Computed values

formula & space group & functional & result \\
\hline
Sr$_2$Pd$_4$GeSb$_3$ & P$\bar{4}$m2 & r2SCAN & field gradient Vzz (Sr) 1.15 ×10²¹ V/m²; field gradient's asymmetry (Sr) 0.46; quadrupole coupling size (Sr) 8.46 MHz; highest NQR line (Sr) 1.39 MHz; field gradient Vzz (Ge) -10.3 ×10²¹ V/m²; field gradient's asymmetry (Ge) 0.00 \\
tantalum tetratelluride & P4/mcc & r2SCAN+rVV10 & field gradient Vzz (Ta) -1.65 ×10²¹ V/m²; field gradient's asymmetry (Ta) 0.00; quadrupole coupling size (Ta) 126 MHz; highest NQR line (Ta) 27.0 MHz; field gradient Vzz (Te) 43.4 ×10²¹ V/m²; field gradient's asymmetry (Te) 0.28 \\
C$_{12}$H$_{18}$N$_4$NiO$_3$ & P$\bar{1}$ & r2SCAN+rVV10 & field gradient Vzz (Ni) -11.2 ×10²¹ V/m²; field gradient's asymmetry (Ni) 0.42; quadrupole coupling size (Ni) 44.0 MHz; highest NQR line (Ni) 22.6 MHz \\
LaAg$_3$Ga$_3$ & P2$_1$/m & r2SCAN & field gradient Vzz (La) 3.62 ×10²¹ V/m²; field gradient's asymmetry (La) 0.71; quadrupole coupling size (La) 18.0 MHz; highest NQR line (La) 3.66 MHz \\
Al$_2$SnO$_4$F$_2$ & Pnma & r2SCAN & field gradient Vzz (Al) -1.84 ×10²¹ V/m²; field gradient's asymmetry (Al) 0.19; quadrupole coupling size (Al) 6.54 MHz; highest NQR line (Al) 1.95 MHz; field gradient Vzz (Sn) -6.21 ×10²¹ V/m²; field gradient's asymmetry (Sn) 0.17 \\
BiCu$_3$Ni$_4$O$_{12}$ & Im$\bar{3}$ & r2SCAN+U & field gradient Vzz (Bi) 0.00 ×10²¹ V/m²; field gradient Vzz (Cu) -12.6 ×10²¹ V/m²; field gradient's asymmetry (Cu) 0.18; quadrupole coupling size (Cu) 67.0 MHz; highest NQR line (Cu) 33.7 MHz; field gradient Vzz (Ni) -1.38 ×10²¹ V/m² \\
Mg2AgGa & P4/mmm & r2SCAN & field gradient Vzz (Ga) 0.87 ×10²¹ V/m²; field gradient's asymmetry (Ga) 0.00; quadrupole coupling size (Ga) 3.58 MHz; highest NQR line (Ga) 1.79 MHz \\
BaRh$_3$BAs & Cmcm & r2SCAN & field gradient Vzz (Ba) -4.10 ×10²¹ V/m²; field gradient's asymmetry (Ba) 0.42; quadrupole coupling size (Ba) 23.4 MHz; highest NQR line (Ba) 12.0 MHz; field gradient Vzz (B) 0.14 ×10²¹ V/m²; field gradient's asymmetry (B) 0.07 \\
Co2SiO4 & Imma & r2SCAN+U & field gradient Vzz (Si) 2.90 ×10²¹ V/m²; field gradient's asymmetry (Si) 0.12 \\
TiTa$_5$W$_4$ & P4/mmm & r2SCAN & field gradient Vzz (Ti) 0.76 ×10²¹ V/m²; field gradient's asymmetry (Ti) 0.00; quadrupole coupling size (Ti) 4.52 MHz; highest NQR line (Ti) 0.968 MHz \\
Ba$_2$MnMoO$_6$ & R$\bar{3}$m & r2SCAN+U & field gradient Vzz (Mn) 1.90 ×10²¹ V/m²; field gradient's asymmetry (Mn) 0.01; quadrupole coupling size (Mn) 15.2 MHz; highest NQR line (Mn) 4.56 MHz \\
MnFe$_2$Pd$_6$ & C2/m & r2SCAN & field gradient Vzz (Mn) -2.68 ×10²¹ V/m²; field gradient's asymmetry (Mn) 0.19; quadrupole coupling size (Mn) 21.4 MHz; highest NQR line (Mn) 6.37 MHz; field gradient Vzz (Fe) -0.96 ×10²¹ V/m²; field gradient's asymmetry (Fe) 0.70 \\
LiTlMnBr$_4$ & I$\bar{4}$ & r2SCAN+U+rVV10 & field gradient Vzz (Li) 0.031 ×10²¹ V/m²; field gradient's asymmetry (Li) 0.00; quadrupole coupling size (Li) 0.030 MHz; highest NQR line (Li) 0.015 MHz; field gradient Vzz (Tl) 2.40 ×10²¹ V/m²; field gradient's asymmetry (Tl) 0.00 \\
C$_{13}$H$_9$CdN$_5$S$_5$ & P$\bar{1}$ & r2SCAN+rVV10 & field gradient Vzz (Cd) 3.08 ×10²¹ V/m²; field gradient's asymmetry (Cd) 0.52 \\
K$_9$Y$_3$Si$_{12}$O$_{32}$F$_2$ & P$\bar{1}$ & r2SCAN & field gradient Vzz (F) 0.57 ×10²¹ V/m²; field gradient's asymmetry (F) 0.84 \\
La$_6$SeS$_5$ & C2/m & r2SCAN+rVV10 & field gradient Vzz (Se) -0.33 ×10²¹ V/m²; field gradient's asymmetry (Se) 0.10 \\